| Crystal | Space group | Method | Result |
|---|---|---|---|
| AlPtNb6 | Pm-3 | r2SCAN | EFG tensor eigenvalue Vzz for Nb 8.64 ×10²¹ V/m²; niobium electric field gradient (EFG) asymmetry parameter 0.41; magnitude of e²qQ/h at the Nb site 66.9 MHz; highest Nb NQR frequency 11.0 MHz; EFG tensor eigenvalue Vzz for Pt 0.00 ×10²¹ V/m²; EFG tensor eigenvalue Vzz for Al 0.00 ×10²¹ V/m² |
| K2NaLiS2 | Ibam | r2SCAN | EFG tensor eigenvalue Vzz for K 1.06 ×10²¹ V/m²; potassium electric field gradient (EFG) asymmetry parameter 0.50; magnitude of e²qQ/h at the K site 1.54 MHz; highest K NQR frequency 0.802 MHz; EFG tensor eigenvalue Vzz for Na -0.63 ×10²¹ V/m²; sodium electric field gradient (EFG) asymmetry parameter 0.77 |